{"compound": "VZn5", "space_group": "No. 65", "method": "DFT-PBEsol", "volume [Å³/atom]": 13.6}